First-principles data

Rh_Ta in a-Ni50Ta50, mean of the per-site values by RPBE on r2SCAN geometries (remark: the same calculation in r2SCAN missed its lab check; a learned potential made the glass; only 2 sites gave a value; sites were chosen for an easy hop of the host's atom) -> relative activation energy for vacancy hopping vs Ta (barrier difference less binding) 0.71 eV
loss of H⁻ from BH2(AsH3) on gas-phase electron attachment to leave neutral BH(AsH3) by B2GP-PLYP-D3(BJ)//ωB97X-D3(BJ) (remark: not checked against measurements; a ground state's spin is unsure; a species has a lower, rearranged form; the neutral has a lower form) -> thermodynamic threshold (T = 0 K) 3.72 eV
interstitial H near the interface of nitrided SiO2 on the polar faces of 4H-SiC, 1.9 Å into the amorphous SiO2 from interface 1, the Si face, (0001), of 4H-SiC against nitrided SiO2, bonded to 1 N at charge +1, bonded to 1 Si at charge -1, Fermi level at the VBM of 4H-SiC, against H2 molecules by r2SCAN (remark: one site in one model; not checked against measurements) -> defect formation energy in charge state +1 -1.05 eV, defect formation energy in charge state 0 2.12 eV, defect formation energy in charge state -1 2.62 eV
SiMe4 adsorbed on bare Si(100), with buckled dimers (p(2×2)), coverage 0.85 per nm², intact by RPBE-D3//r2SCAN+rVV10 (remark: the same calculation in r2SCAN+rVV10 missed its lab check) -> adsorption energy E_ads (negative = exothermic) -0.46 eV